First-principles data

crystal, symmetry, system, method, remark, electron effective mass [m_0], measured
YGa₅AlN₇, R3m, on the lattice of YSc5AlN7, r2SCAN meta-GGA, -, 0.29, -
diindium trioxide, Cmc2₁, -1.5% biaxial strain in the (001) plane, r2SCAN meta-GGA, -, 0.30, "unstrained In2O3 (cubic, Ia-3): electron mass 0.3 m_e"
InGa₅Te₃Se₃, Cm, +0.5% biaxial strain in the (001) plane, rev-vdW-DF2, -, 0.14, -
Cd₃Mg₃S₂Se₄, P3m1, -3% uniaxial strain along [11-20], r²SCAN+rVV10, -, 0.18, -
CsRbCaFeH6, P3m1, -, HSE06 hybrid DFT, -, 0.57, -
Ag₃TlGa₂Se₆, I4̄, -, r2SCAN meta-GGA, -, 0.05, -
C₁₆H₂₂Br₆F₂P₂Sn, P1̄, -, HSE06+D3(BJ), -, 1.52, -
SnPt₂O₆, C2/m, -, rev-vdW-DF2, doubtful, 1.00, -
krypton, Fm3̄m, -, rVV10, -, 0.42, "Kr (solid, Fm-3m): electron mass 0.5 m_e (from Wannier series of methyl iodide impurity, impurity absorption spectra)"
C₉H₃BCl₄F₂N₂, P1̄, at 3 GPa, r²SCAN+D4, -, 2.22, -
LiLuO₂, I4₁/amd, -0.75% biaxial strain in the (110) plane, r2SCAN meta-GGA, -, 0.45, -
InGaAl₃Sb₅, Cm, +1.6% biaxial strain in the (001) plane, r²SCAN+rVV10, doubtful, 0.07, -
LaInS₂, R3̄m, "+3% biaxial strain in the (0001) plane, other dimensions held", r2SCAN meta-GGA, doubtful, 0.92, -
ordered Mo₀.₇₅W₀.₂₅S₂, Imm2, -, r²SCAN+D3(BJ)-ATM, doubtful, 0.63, -
LiTaIrAl, F4̄3m, -, optB86b-vdW, -, 0.33, -
MoW3Te8, Imm2, -1% biaxial strain in the (010) plane, LAK, doubtful, 0.45, -
carbon ditelluride, Pnma, -, HSE06+D3(BJ), -, 0.79, -
osmium tetraoxide, I4̄2m, -, HSE06+D3, -, 1.89, -
CaAs₂O₄, I4/mmm, -, r2SCAN meta-GGA, -, 0.29, -
Se₂Te, C2, -, rev-vdW-DF2, doubtful: the gap is so narrow that the bands may be inverted, 0.06, -
C₃H₂₀N₄S₁₀, Fmm2, -, DFT-LDA, -, 1.12, -
MgCd₂WN₄, I4̄2m, -, r2SCAN meta-GGA, -, 0.55, -
AlBNP, C2/m, at 15 GPa, DFT-LDA, -, 0.34, -
bismuth diselenide, P1̄, at 3 GPa, GAM, -, 0.11, -
LiYTi₂O₆, R3, "+1% uniaxial strain along [11-20], other dimensions held", r2SCAN meta-GGA, doubtful, 3.23, -
KAgO₂, Pmmm, -, GGA-PBEsol, -, 0.71, -
SnPtS₂Se₂, Pm, on the lattice of TiPtS2Se2, rev-vdW-DF2, doubtful, 0.56, -
potassium pentachlorooxomolybdate(V), I4mm, -2% uniaxial strain along [100], GGA-PBEsol, doubtful, 1.52, -
BaSr₃SeTe₃, Amm2, -2% biaxial strain in the (010) plane, mTASK, doubtful, 0.37, -
Sc2In2GaN5, R3m, -, GGA-PBEsol, -, 0.36, -
Cd₆ZnS₂Se₅, R3m, -2.4% biaxial strain in the (0001) plane, r2SCAN meta-GGA, -, 0.11, -
Cd2Pb3S3Se2, R-3m, -, GGA-PBEsol, doubtful, 0.16, -